Compound; System; Functional; Remark; B 1s XPS peak position on a binding-energy scale zeroed at the adsorbate-free surface's vacuum level and calibrated with one measured line [eV]
SiO2 (amorphous, 4.1 surface OH per nm²); "B atom (in BH2; bonded to 2 H, and to O of the surface) of reacted BH3 (split into BH2 (on O) and H (on Si)), coverage 0.69 per nm²"; r²SCAN ΔSCF on r²SCAN+rVV10 geometries; "its lab check passed, but had no case like this; one small patch, and a learned potential made the glass; the surface is metastable, as it has a lower form; other products may be lower"; 197.32